First-principles data

When interstitial Ca in diamond cubic Si (Fd-3m) (net spin 0 μB at charge +2 and 1 μB at charge +1) is calculated with DD-r2SCAN + one-dimensional multiphonon theory with HSE06 coupling (remark: from an extrapolated curve; other routes probably dominate; such values missed their lab check badly, and real capture can be far faster), the direct nonradiative multiphonon electron capture cross section at T = 300 K, initial charge state +2 is 3.1e-18 cm².